We ran GGA-PBE on the neutral Ga self-interstitial (Ga_i) in ordered Ga0.5Al0.5As in R3m, No. 160 (32-atom cell, μi = μi(pure element)) (remark: doubtful) and found that its energy of formation is 2.83 eV.
We ran GGA-PBE on neutral H in an interstitial position (H_i) in LiNbO3-type LiTaO3 (40-atom cell, μi = μi(pure element)) (remark: doubtful: it includes the strain energy of another functional's geometry) and found that its energy of formation is 1.59 eV.
When a neutral B interstitial in Nb2C in Pnma (24-atom cell, C-rich) is calculated with GGA-PBE (remark: doubtful: it includes the strain energy of another functional's geometry), the energy of formation is -0.10 eV.
We ran DFT-LDA on a neutral Al vacancy in AgAl in P-6m2 (36-atom cell, Al-rich) and found that its energy of formation is 0.17 eV.
When a neutral Co-on-Ni antisite (site 2 of 2) in CoNi3Si8 in Pmmm (24-atom cell, from the pure elements) is calculated with r²SCAN, the energy of formation is -0.44 eV.
We ran GGA-PBEsol on a neutral vacant N site (Va_N) in Hf4C3N in Pm-3m, No. 221 (32-atom cell, μi = μi(pure element)) and found that its energy of formation is 4.15 eV.
We ran PET-OMAD-S+D3(BJ) (machine-learned potential) on a neutral vacant Sb site (Va_Sb) (site 2 of 4) in ordered Sb2S0.5Te2.5 in P1, No. 1 (30-atom cell, μi = μi(pure element)) and found that its energy of formation is 1.22 eV.
We ran SevenNet-l3i5+D3(BJ) (machine-learned potential) on neutral antisite Sb on the Se sublattice (Sb_Se) (6-fold site) in BiSb3Se2Te4 in Cm, No. 8 (30-atom cell, μi = μi(pure element)) and found that its energy of formation is 1.08 eV.
When neutral Li in an interstitial position (Li_i) in ordered Mg0.5Zn0.5O in P3m1, No. 156 (32-atom cell, μi = μi(pure element)) is calculated with PET-MAD-S 1.6 (machine-learned potential), the energy of formation is 0.14 eV.
We ran PET-OMat-S (machine-learned potential) on a neutral F vacancy in alpha-quartz BeF2 in P3121 (27-atom cell, Be-rich) and found that its energy of formation is 2.22 eV.
We ran PET-OMat-S+D3(BJ) (machine-learned potential) on a neutral vacant S site (Va_S) (site 1 of 7) in ordered WS1.75Se0.25 in Pm, No. 6 (24-atom cell, μi = μi(pure element)) and found that its energy of formation is 3.61 eV.
We ran GGA-PBE on the neutral P self-interstitial (P_i) in B2PSb in P3m1, No. 156 (36-atom cell, μi = μi(pure element)) and found that its energy of formation is 3.68 eV.